When gaseous TeH(SMe) (name: hydrido(methanethiolato)tellurium) is calculated with B2GP-PLYP-D3(BJ)//ωB97X-D3(BJ) (remark: not checked against measurements), the vertical ionization energy is 8.59 eV, the adiabatic ionization energy is 7.99 eV, the adiabatic electron affinity is 0.81 eV and the anion vertical detachment energy is 1.67 eV.

We ran harmonic transition-state theory on rev-vdW-DF2 on the reaction Al(iPr-amd)I2* → AlI2* + iPr-amd* on Al/Co-terminated CoAl(110) (iPr-amd: N,N'-diisopropylacetamidinate) (remark: this method missed its lab check on barriers; an adsorbate has partly split; only an estimate, as no saddle converged; further bonds break past the saddle) and found that its log10 of the forward rate constant in s⁻¹ (200 °C) is -25.7, its log10 of the forward rate constant in s⁻¹ (300 °C) is -19.3 and its log10 of the forward rate constant in s⁻¹ (400 °C) is -14.7.

When Pd$_{\mathrm{Si}}$ in α-quartz SiO$_2$ (P3$_2$21) (spin magnetic moments of 1 and 0 μB in charge states -1 and -2, respectively, metastable in charge state -1) is calculated with r2SCAN (remark: a lower state was found; such values missed their lab check), the emission width at 0 K (electron capture at charge -1) is 0.55 eV and the emission width at 0 K (hole capture at charge -2) is 0.56 eV.

When the initial uptake of SiH3Cl with no inhibitor on Si(100)-(2×1) with H-Si-Si-H dimers versus OH-terminated amorphous SiO$_2$ (4.1 groups/nm²) (precursor supplied at 10 Pa) is calculated with transition-state theory on ωB97M-V//r²SCAN+rVV10 (no better than guessing on published processes) (remark: r2SCAN+rVV10 missed its lab check on sticking probabilities; first steps on ideal surfaces, not a film's selectivity; one patch of a glass that a learned potential made; the slab has a lower form; this approach missed its lab check on selectivity), the log10 of the uptake rate on H-terminated Si over that on SiO2 (400 °C) is -7.3, the log10 of the uptake rate on H-terminated Si over that on SiO2 (500 °C) is -6.2 and the log10 of the uptake rate on H-terminated Si over that on SiO2 (600 °C) is -5.3.

We ran a collision-limit estimate on r²SCAN-D4//PBE0-D3(BJ) on the gas-phase reaction GaCl3(PH3) → GaCl3 + PH3 (remark: not checked against measurements) and found that its log10 of an upper bound on the high-pressure rate constant in s⁻¹ (200 °C) is 9.4, its log10 of an upper bound on the high-pressure rate constant in s⁻¹ (300 °C) is 10.7 and its log10 of an upper bound on the high-pressure rate constant in s⁻¹ (400 °C) is 11.6.

We ran r²SCAN ΔSCF on r²SCAN+rVV10 geometries on a surface Co atom (bonded to 6 Si, and to O and Mo of the adsorbate; 0.5 Å below the adsorbate-free surface's top heavy atom; one of 2 alike) beside intact adsorbed MoO2Cl2 on bare CoSi2(111), ending in a Si-Co-Si trilayer (coverage 0.91 per nm²) (remark: its lab check passed, but had no case like this; partly dissociated, with a bond stretched by over 18%) and found that its core-level Co 2p3/2 binding-energy shift (relative to the substrate's own line) is -0.06 eV, its initial-state part of the Co 2p3/2 shift (relative to the substrate's own line) is 0.17 eV and its final-state (screening) part of the Co 2p3/2 shift (relative to the substrate's own line) is -0.23 eV.

When a 180° domain wall of (010) orientation in Zr$_{0.929}$Si$_{0.071}$O$_2$ in its polar orthorhombic Pca2_1 structure (opposite tetragonal pattern on the two sides, polar layers in registry, local Pbca structure, one random alloy configuration, 168-site supercell) is calculated with r²SCAN+rVV10 (remark: not checked against measurements), the wall energy is 40 mJ/m².

When the gas-phase reaction HfCp(NMe2)3 → HfCpH(NMe2)2 + MeN=CH2 is calculated with r²SCAN-D4//PBE0-D3(BJ) (remark: not checked against measurements), the activation enthalpy at 298 K (one step) is 189.6 kJ/mol.

We ran CCSD(T)//PBE0-D3(BJ) on the gas-phase reaction AlMe3(NCMe) → AlMe3 + MeCN (NCMe: acetonitrile) and found that its bond dissociation enthalpy at 298 K is 70.6 kJ/mol.

When the attack of HCl(aq) that breaks the Si–N bond of SiF$_3$-NHSiH$_3$ (a cluster representing silicon nitride) (3 additional explicit water molecules, 1 M preassociated etchant, associative pathway) is calculated with r²SCAN-D4/SMD//B3LYP-D4 (remark: this method missed its lab check), the Gibbs energy of the reactant complex relative to the separated reactants (25 °C) is 22.2 kJ/mol, the Gibbs energy of the first transition state relative to the separated reactants (Si-O forms, 25 °C) is 35.8 kJ/mol, the Gibbs energy of the first intermediate relative to the separated reactants (adduct, 25 °C) is 30.0 kJ/mol, the Gibbs energy of the second transition state relative to the separated reactants (2 H transfers, 25 °C) is 31.1 kJ/mol, the Gibbs energy of the second intermediate relative to the separated reactants (adduct, 25 °C) is -11.0 kJ/mol and the Gibbs energy of the third transition state relative to the separated reactants (Si-Cl forms and Si-N breaks, 25 °C) is 42.5 kJ/mol.

We ran LDA on TiO$_2$ (anatase, 16 f.u.) with Ti partially replaced by 1 Mg and 2 Ta (minimum-energy configuration among those examined, no residual stress, sp. gr. P$\bar{4}$m2, anatase parent-cell axes (a ≤ b)) (remark: the same calculation in PBEsol on the r2SCAN+rVV10 structure missed its lab check) and found that its optical permittivity along a is 6.41, its optical permittivity along b is 6.41 and its optical permittivity along c is 5.80.

We ran HSE06 on r²SCAN geometries on an O atom (bonded to 3 In and 1 Ga; to 3 In without the defect; 3.59 Å from the defect) at interstitial H (charge -1; as H on metal; nearest metals Zn at 1.6 Å, Zn at 1.7 Å, In at 3.2 Å, In at 3.4 Å and Zn at 3.4 Å) in a-InGaZnO$_4$ (low density, 5.53 g/cc) (remark: such values missed their lab check; a learned potential made the glass; usually not the lowest form at this charge) and found that its quadrupole coupling C_Q of ¹⁷O is -3.60 MHz.

We ran PBEsol on strontium- and tin-codoped wurtzite GaN, with 8.33% and 8.33% of cation sites occupied, respectively (zero external stress, single Ga$_{40}$Sr$_4$Sn$_4$N$_{48}$ SQS cell, concerted ferroelectric switching via layered hexagonal geometry) (remark: not checked against measurements) and found that its switching barrier is 396.1 meV per formula unit, its energy of the reversed state relative to the start, with the dopants left in place is 10.8 meV per formula unit and its spontaneous polarization (half the charge switched along c) is 124.8 μC/cm².

When gaseous As(CF3) (name: (trifluoromethyl)arsenic) is calculated with B2GP-PLYP-D3(BJ)//ωB97X-D3(BJ) (remark: not checked against measurements), the vertical ionization energy is 9.98 eV, the adiabatic ionization energy (the cation is rearranged) is 8.61 eV, the vertical electron affinity is 1.58 eV, the adiabatic electron affinity is 1.70 eV and the anion vertical detachment energy is 1.81 eV.

When the gas-phase dissociation AsH(tBu)⁺ (rearranged) → AsH + tBu⁺ is calculated with ωB97M-V//ωB97X-D3(BJ) (remark: not checked against measurements), the dissociation energy at 0 K is 1.20 eV.

We ran B3LYP-D4/C-PCM with no outer waters on aqueous [Zn(H3SiO4)(OH)(H2O)4] (octahedral, singlet, ligand bound by 1 O, protonated at O ×3; ligand, in any protonation state: silicate) and found that its O-H bond length of the most positive H is 0.971 Å, its zero-point energy is 411.7 kJ/mol and its coordination number of Zn is 6.

When the reaction Al(iPr-amd)(C2H5)2* → Al(iPr-amd)(C2H5)* + C2H5* on Al/Ni-terminated NiAl(110) (iPr-amd: N,N'-diisopropylacetamidinate) is calculated with rev-vdW-DF2, the Al-C distance in the transition state (breaking bond) is 2.58 Å, the magnitude of the transition state's imaginary frequency (rigid slab) is 70 cm-1, the net Bader charge on the adsorbate in the transition state is -0.15 e and the zero-point correction to the forward barrier is 0.02 eV.

When a C atom (bonded to 3 H and C) of intact adsorbed acetic acid on bare Si(100), with buckled dimers (p(2×2)) (coverage 0.85 per nm²) is calculated with r²SCAN ΔSCF on r²SCAN+rVV10 geometries, the core-level C 1s binding energy (from the vacuum level of the adsorbate-free surface, calibrated to one measured line) is 289.45 eV.

When H2 adsorbed on a-HfO$_2$ slab with 6.7 OH per nm² following the reaction MoF$_6$ → MoF$_5$(ads) + F(ads) (one O migrates from the surface onto Mo during relaxation of the product) (1.19 nm² supercell) is calculated with r²SCAN+rVV10 (remark: one patch of a glass that a learned potential made; the precursor's own reaction is doubtful), the shortest distance from the molecule's H to the surface's H is 2.22 Å and the net Bader charge of the adsorbed molecule is 0.00 e.

We ran optB88-vdW//r²SCAN+rVV10 on the reaction Mo(CO)6 → Mo(CO)5* + CO* at a full inhibitor layer of butyltrihydroxysilane (bound by Si(nBu)(OH)3 → SiC4H11O3* + ½ H2; 5.4 per nm²), less one molecule per cell, on bare W(110) slab (1.48 nm² supercell) (remark: not checked against measurements; from a constrained structure, not a true saddle; the inhibitors move aside, over an unknown barrier; the reference layer relaxed to a lower form) and found that its transition-state energy (relative to the separated reactants) is 1.92 eV, its activation barrier (from the adsorbed state) is 2.69 eV and its shift of the transition-state energy by the inhibitor (inhibited less uninhibited surface, each at its best site) is 6.42 eV.

When the reaction Hf(NEtMe)4 → C12H31HfN4* + H* (by C-H scission; Hf(NEtMe)4 = tetrakis(ethylmethylamido)hafnium) at a full inhibitor layer of trimethoxy(propyl)silane (bound by Si(nPr)(OMe)3 → SiC6H15O3* + ½ H2; 1.9 per nm²), less one molecule per cell, on bare Ru(0001) slab (A = 1.57 nm², P = 10 Pa) is calculated with transition-state theory on optB88-vdW//r²SCAN+rVV10 (remark: not checked against measurements; with estimated vibrations), the Arrhenius activation energy of the reaction from the adsorbed state (250 °C) is 1.10 eV, the log10 of the rate constant of the reaction from the adsorbed state in s⁻¹ (250 °C) is 2.5, the log10 of the reverse rate constant in s⁻¹ (250 °C) is 5.1 and the log10 of the reaction probability per collision (250 °C) is -2.9.

When the reaction SiH2Cl2* → SiHCl2* + H* on Mo(110) is calculated with rev-vdW-DF2 (remark: this method missed its lab check; it probably has a faster way to split; further bonds break past the saddle), the activation barrier from the adsorbed reactant is 0.02 eV and the energy of the transition state relative to the gas-phase reactant is -2.55 eV.

When P21/c ZrO$_2$ co-doped with 12.5% Y and 6.25% Ti on the cation sublattice, charge-compensated by vacancies on 3.12% of O sites (zero stress, one Zr$_{26}$Y$_4$Ti$_2$O$_{62}$ special quasirandom structure (SQS)) is calculated with r²SCAN+rVV10, the effective coordination number of Y is 6.3, the mean bond length of Y is 2.252 Å, the effective coordination number of Zr is 6.6, the mean bond length of Zr is 2.138 Å, the effective coordination number of Ti is 5.3 and the mean bond length of Ti is 1.955 Å.

We ran scalar-relativistic r²SCAN on an isolated neutral Cl–Fe atom pair (lowest-lying state found, taken as positive with the positive pole at Fe) and found that its dipole moment (0.5 Å apart) is 0.65 D, its dipole moment (0.6 Å apart) is 2.66 D, its dipole moment (0.7 Å apart) is 4.18 D, its dipole moment (0.8 Å apart) is 3.18 D, its dipole moment (0.9 Å apart) is 2.36 D and its dipole moment (1 Å apart) is 0.45 D.

We ran ωB97M-V//ωB97X-D3(BJ) on dissociative electron attachment to gas-phase CF$_3$CHO yielding CF$_2$CHO⁻ + F (parent molecule: trifluoroacetaldehyde) (remark: not checked against measurements) and found that its thermochemical threshold energy at 0 K is 3.15 eV.

When Pca2₁ ZrO$_2$ with 6.25% Sc on cation sites, compensated by vacancies on 1.56% of O sites ((001) layer under equibiaxial strain of -2%, one Zr$_{30}$Sc$_2$O$_{63}$ special quasi-random cell, domain-wall-free switching with interchange of spacer and polar sublayers) is calculated with LDA (remark: not checked against measurements), the switching barrier is 32.4 meV per formula unit, the energy of the reversed state relative to the start, with the dopants left in place is 18.4 meV per formula unit and the spontaneous polarization (half the charge switched along c) is 56.0 μC/cm².

We ran r2SCAN on interstitial H near the interface of pseudomorphic Si0.5Ge0.5 on Si(001) (8.1 Å into the Si0.5Ge0.5 from interface 1, bonded to 1 Ge + 1 Si at charge +1, bonded to 1 Si at charge -1) (remark: one site in one model; a metastable level in HSE06; the same calculation in HSE06 missed its lab check) and found that its transition level above valence band of Si0.5Ge0.5 (+1/0) is 0.30 eV.

When wurtzite AlN doped with 16.7% Dy on the cation sites (σ = 0, Al$_{40}$Dy$_8$N$_{48}$ SQS (one configuration), lowest path found for P reversal of 48 f.u., no constraint on the path) is calculated with r2SCAN (remark: not checked against measurements), the switching barrier is 62.9 meV per formula unit.

We ran rev-vdW-DF2 on substitutional defect Cr_Zr in an unsupported 1T-ZrSe$_2$ sheet one monolayer thick (remark: a shallow level, mostly set by the cell's size; depends on the cell's size; such values missed their lab check) and found that its transition level above valence band (0/-1) is 0.16 eV, its transition level below conduction band (0/-1) is 0.30 eV and its transition level relative to the vacuum level (0/-1) is -5.61 eV.

When the (103) twin boundary in C54 TiSi2 (with a the shortest axis and c the longest) is calculated with LAK + Landauer transport (remark: the same calculation in r2SCAN missed its lab check on pure metals' clean boundaries), the specific resistance is 1.12 fΩ m², the mean electron reflection probability is 39.9 % and the Landauer conductance per area is 0.3552 ×10¹⁵ S/m².

When antipolar o-ZrO$_2$ (Pbca) containing 6.25% La and 3.12% Si on a cation basis plus compensating V_O on 1.56% of the O sublattice (zero stress, one Zr$_{29}$La$_2$SiO$_{63}$ special quasirandom structure (SQS)) is calculated with LDA (remark: not checked against measurements), the energy relative to the polar Pca21 phase is -1.7 meV per formula unit.

When AlF$_3$(ads) on IrAl(110) with Al/Ir termination is calculated with rev-vdW-DF2 (remark: this method missed its lab check on binding energies), the harmonic free energy of adsorption at 10 Pa (200 °C) is -0.90 eV, the harmonic free energy of adsorption at 10 Pa (300 °C) is -0.64 eV and the harmonic free energy of adsorption at 10 Pa (400 °C) is -0.38 eV.